First-principles data

| Formula | Symmetry | Case | Theory | Remark | Result |
|---|---|---|---|---|---|
| HfTiZnIn | P4mm | biaxial ε$_{∥}$ = +2.4%, (001) plane | PBEsol+DMFT | - | max. long-lived d moment (PM state) 0.501 μB; max. instantaneous d moment 1.755 μB; mass enhancement m*/m 1.293 |
| L10 PtPd | P4/mmm | - | PBEsol+DMFT | - | max. long-lived d moment (PM state) 0.088 μB; max. instantaneous d moment 0.766 μB; mass enhancement m*/m 1.069 |
| Sr$_{2}$PtCoSi$_{2}$ | P-4m2 | - | PBEsol+DMFT | - | max. long-lived d moment (PM state) 0.259 μB; max. instantaneous d moment 1.391 μB; mass enhancement m*/m 1.224 |
| ZrVPb | I4/mmm | - | PBEsol+DMFT | - | max. long-lived d moment (PM state) 0.565 μB; max. instantaneous d moment 2.045 μB; mass enhancement m*/m 1.416 |
| CuTiP$_{2}$ | P4/nmm | - | PBEsol+DMFT | - | max. long-lived d moment (PM state) 0.103 μB; max. instantaneous d moment 1.606 μB; mass enhancement m*/m 1.111 |
| VP$_{2}$ (vanadium diphosphide) | C2/m | - | PBEsol+DMFT | - | max. long-lived d moment (PM state) 0.051 μB; max. instantaneous d moment 1.788 μB; mass enhancement m*/m 1.151 |
| CsPdBr3 | C2/m | +1.5% biaxial strain in the (100) plane | PBEsol+DMFT | - | max. long-lived d moment (PM state) 0.000 μB; max. instantaneous d moment 0.800 μB |
| ZrPdCuSn | F-43m | - | PBEsol+DMFT | - | max. long-lived d moment (PM state) 0.011 μB; max. instantaneous d moment 0.738 μB; mass enhancement m*/m 1.005 |
| Hf$_{2}$MnN | Cmcm | - | PBEsol+DMFT | - | max. long-lived d moment (PM state) 3.296 μB; max. instantaneous d moment 3.509 μB |
| MnAu$_{4}$ | C2/m | - | PBEsol+DMFT | not the ground state | max. long-lived d moment (PM state) 3.888 μB; max. instantaneous d moment 3.975 μB |
| Ti$_{3}$Ni$_{2}$Zn$_{3}$ | P-62m | - | PBEsol+DMFT | - | max. long-lived d moment (PM state) 0.231 μB; max. instantaneous d moment 1.698 μB; mass enhancement m*/m 1.217 |
| Heusler Co$_{2}$FeSi | - | uniaxially strained by -1.2% along [001] | PBEsol+DMFT | - | max. long-lived d moment (PM state) 2.502 μB; max. instantaneous d moment 2.712 μB |
| CoTeI | Pmmn | [100] axis strained by +2.4%, remaining dimensions unchanged | PBEsol+DMFT | - | max. long-lived d moment (PM state) 0.200 μB; max. instantaneous d moment 1.366 μB; mass enhancement m*/m 1.536 |
| VWAgPt | Pmmm | - | PBEsol+DMFT | - | max. long-lived d moment (PM state) 0.405 μB; max. instantaneous d moment 1.913 μB; mass enhancement m*/m 1.205 |
| HfNbCN | I4$_{1}$md | - | PBEsol+DMFT | - | max. long-lived d moment (PM state) 0.063 μB; max. instantaneous d moment 1.642 μB; mass enhancement m*/m 1.066 |
| Nb$_{5}$W | Cmmm | - | PBEsol+DMFT | - | max. long-lived d moment (PM state) 0.145 μB; max. instantaneous d moment 1.740 μB; mass enhancement m*/m 1.098 |
| CoIr$_{5}$Ni$_{3}$ | P31m | - | PBEsol+DMFT | - | max. long-lived d moment (PM state) 0.465 μB; max. instantaneous d moment 1.571 μB; mass enhancement m*/m 1.438 |
| PtPd$_{3}$ | P-6m2 | in the PtAu$_{3}$ lattice | PBEsol+DMFT | - | max. long-lived d moment (PM state) 0.138 μB; max. instantaneous d moment 0.733 μB; mass enhancement m*/m 1.208 |
| AgZnVO4 | I-4 | - | PBEsol+DMFT | - | max. long-lived d moment (PM state) 0.000 μB; max. instantaneous d moment 1.492 μB |
| FeCo$_{2}$Ga | Fm-3m | uniaxially strained by +1.5% along [111] | PBEsol+DMFT | - | max. long-lived d moment (PM state) 2.609 μB; max. instantaneous d moment 2.808 μB |
| Zr$_{2}$PtNiGe$_{2}$ | P-4m2 | in the Ti$_{2}$PtNiGe$_{2}$ lattice | PBEsol+DMFT | - | max. long-lived d moment (PM state) 0.000 μB; max. instantaneous d moment 1.013 μB |
| Au$_{3}$Ni$_{2}$In | P-6m2 | - | PBEsol+DMFT | - | max. long-lived d moment (PM state) 0.214 μB; max. instantaneous d moment 0.995 μB; mass enhancement m*/m 1.733 |
| ScRuCo2C | P4/mmm | +1% biaxial strain in the (001) plane | PBEsol+DMFT | - | max. long-lived d moment (PM state) 0.367 μB; max. instantaneous d moment 1.488 μB; mass enhancement m*/m 1.734 |
| TaV$_{2}$N$_{3}$ | R32 | in the TaW$_{2}$N$_{3}$ lattice | PBEsol+DMFT | - | max. long-lived d moment (PM state) 0.093 μB; max. instantaneous d moment 1.695 μB; mass enhancement m*/m 1.248 |
| Ni3SbSn2 | P6/mmm | - | PBEsol+DMFT | - | max. long-lived d moment (PM state) 0.054 μB; max. instantaneous d moment 0.953 μB; mass enhancement m*/m 1.219 |
| Cr3Si-type Mo$_{3}$Sn | - | biaxial ε$_{∥}$ = -1.6%, (110) plane | PBEsol+DMFT | - | max. long-lived d moment (PM state) 0.038 μB; max. instantaneous d moment 1.762 μB; mass enhancement m*/m 1.115 |
| Ta2TiWC2 | P3m1 | - | PBEsol+DMFT | - | max. long-lived d moment (PM state) 0.000 μB; max. instantaneous d moment 1.524 μB; mass enhancement m*/m 1.032 |
| Mn$_{4}$HgSTe$_{4}$ | R3m | - | PBEsol+DMFT | not the ground state | max. long-lived d moment (PM state) 4.857 μB; max. instantaneous d moment 4.872 μB |
| Mg$_{3}$RhGa$_{2}$ | Immm | uniaxially strained by +2% along [100] | PBEsol+DMFT | - | max. long-lived d moment (PM state) 0.062 μB; max. instantaneous d moment 1.048 μB; mass enhancement m*/m 1.039 |
| ZrTiTa2Ge2 | I4mm | - | PBEsol+DMFT | - | max. long-lived d moment (PM state) 0.067 μB; max. instantaneous d moment 1.620 μB; mass enhancement m*/m 1.060 |
| Fe$_{3}$AlGe$_{2}$ | Cmmm | - | PBEsol+DMFT | - | max. long-lived d moment (PM state) 1.219 μB; max. instantaneous d moment 2.016 μB; mass enhancement m*/m 3.075 |
| Fe$_{7}$Co | R-3m | - | PBEsol+DMFT | - | max. long-lived d moment (PM state) 2.113 μB; max. instantaneous d moment 2.517 μB |